First-principles data

The (010) surface of Cu2ZnSiSe3S (Pc) was studied in r2SCAN (remark: on (010), next to Se and Zn), where its ΔE‡_diss from H₂(g) (r²SCAN) equals 1.239 eV, its E_TS(H₂ dissociation, r²SCAN) equals 1.24 eV and its dissociative chemisorption energy of H₂ with fragments on neighbouring sites at the r²SCAN level equals 0.98 eV.
Within r2SCAN+rVV10, a (001)-oriented K₄Sn₃Se₈ surface (Ccce, No. 68) is found to have a surface formation energy of 0.27 J/m².
Within r2SCAN, Bi₇TiV₈O₃₂ (P1, No. 1) is found to have a formation energy of -2.17 eV per atom.
A dilute In dopant in Ta₃W (Immm, No. 71) was studied in r2SCAN, where its solution enthalpy ΔH_sol of indium equals 0.50 eV, its solution enthalpy ΔH_sol of In at the solid solubility limit equals 0.52 eV and its V(cell with one In solute) − V(pristine cell) equals 4.9 Å³.
Within r2SCAN, YB (R-3m) is found to have a formation energy of -0.42 eV per atom.
Within r2SCAN, CaTi₆₃ (Fmm2, No. 42) is found to have a shear modulus G of 51 GPa and an elastic modulus of 132 GPa.
Within r2SCAN, HfTi2O6 (P21/c) (no spin) is found to have a D_calc of 5.96 g/cc and a cohesive energy of 7.10 eV per atom.
Mn₅Fe (C2/m, No. 12) was studied in r2SCAN, where its ⟨γ⟩_Wulff equals 1.79 J/m², its flatness of the Wulff construction equals 1.04, its Wulff shape elongation equals 1 and its formation energy of a 5 nm nanoparticle equals 0.214 eV per atom.
La₂MgCrO₆ (P1̄, No. 2) was studied in r2SCAN, where its atomic volume equals 11.7 Å³/atom.
Within r2SCAN, a (112)-oriented NdIrSi₃ surface (I4mm, No. 107) is found to have a surface formation energy of 1.41 J/m².
LaMg₄Cu (P6̄2m, No. 189) was studied in r2SCAN, where its bulk modulus equals 46 GPa.
Within r2SCAN, double perovskite NaBa₂IO₆ is found to have a D_calc of 5.97 g/cc, an energy above the lowest-energy combination of other phases of -81 meV atom⁻¹ and a cohesive energy of 4.36 eV per atom.
Within r2SCAN+rVV10, Ti4N3 (P63mc) is found to have a formation energy of -1.80 eV per atom.
K2P (R-3m) was studied in QSGW with the vertex, where its QP energy gap at the vertex-corrected QSGW level equals 1.21 eV and its E_g^dir (QSGW + vertex) equals 1.35 eV.
a (111̄)-oriented WSb₂O₆ surface (C2/m, No. 12) was studied in r2SCAN+rVV10 (remark: a learned potential puts a cut that couldn't be used 0.06 J/m² lower; the crystal distorts in a learned potential), where its electron affinity χ from a semilocal functional equals 4.40 eV and its semilocal ionisation potential IP = E_vac − E_V equals 6.23 eV.
AcNbO₄ (I4₁/a, No. 88) was studied in HSE06, where its theoretical direct band gap equals 6.16 eV, its D_calc equals 6.97 g/cc and its energy above the lowest-energy combination of other phases equals -109 meV atom⁻¹.